Calculated properties

When the reaction Ti(cyclo[CCHCHCHCH])(N(CH3)2)3* → Ti(N(CH3)2)3* + cyclo[CCHCHCHCH]* on Si/Ti-terminated C54-TiSi2(131) (axes a < b < c) is calculated with optB88-vdW//rev-vdW-DF2 (remark: the same calculation in rev-vdW-DF2 missed its lab check; an adsorbate's ring lies on the surface, and has nearly left its metal; the barrier may be too low, as DFT didn't follow the whole path), the activation barrier from the adsorbed reactant is 0.57 eV.